Task: estimate the r²SCAN with semicore states result for a Zn atom (bonded to 4 O at 1.98 to 2.09 Å) in low-density amorphous InGaZnO4 (5.24 g/cm³) (defect-free, quenched sample 2) (remark: such values missed their lab check; a learned potential made the glass).
Answer: ⁶⁷Zn quadrupole coupling constant (C_Q) 19.3 MHz

Q: What does transition-state theory on r²SCAN+rVV10 give for tricarbonyl(cycloheptatriene)molybdenum adsorbed on a full inhibitor layer of butylphosphonic acid (bound by BuPO3H2 + OH* → PC4H10O3* + H2O; 3.4 per nm²) on a-SiO2 with a surface OH coverage of 4.1 per nm² (1.45 nm² cell, gas at 10 Pa) (remark: not checked against measurements; one patch of a glass that a learned potential made; the slab has a lower form; with estimated vibrations)?
A: The log10 of the equilibrium fractional coverage of the molecular (non-dissociated) precursor state at 250 °C, ignoring its reactions is -8.6.